Simulation summary

lithium copper antimonide (Li₂CuSb) in F4̄3m, cubic
functional: PBEsol
volume: 15.3 Å³ per atom